{"formula": "HfO₂", "sg": "#29", "case": "Si interstitial (Siᵢ)", "xc": "DFT-HSE06", "remark": "the guest may have taken a host atom's site", "nearest-neighbour Si–Hf distance, charge state -4 [angstrom]": 2.45}